Calculated properties

1. single Zn atom on suspended single-layer GaSe with one V_Se in the top face: rev-vdW-DF2 on r2SCAN+rVV10 geometries (remark: not checked against measurements; a lower state that displaces an atom of the sheet isn't counted) permeation barrier across the sheet, referenced to the lowest-energy site 1.05 eV
2. Ti adatom on free-standing 1H-MoSe2 monolayer with a MoSe_6 vacancy, one Mo removed with all six nearest Se: HSE06+rVV10 on r2SCAN+rVV10 geometries (remark: not checked against measurements; may not be converged; the empty opening is metastable; leaving the opening costs more) permeation barrier across the sheet, referenced to the lowest-energy site 1.17 eV
3. Zr adatom on a free-standing graphene sheet with a C monovacancy edged by 3 N dopants, one on each rim site: rev-vdW-DF2 on r2SCAN+rVV10 geometries (remark: not checked against measurements; leaving the opening costs more) permeation barrier across the sheet, referenced to the lowest-energy site 1.90 eV